DFT results

formula & symmetry & system & functional & remark & net spin moment [μ_B/atom] \\
\hline
NiBa3Ge5O14 & P321 & - & PBE+U & - & 0.1 \\
Na8Fe5O10 & Cm & - & PBE+U & - & 0.8 \\
HfV3O8 & Immm & - & DFT-HSE06 & - & 0.2 \\
RuCo2PdGe2 & P-6m2 & 20 GPa & DFT-PBE & doubtful & 0.0 \\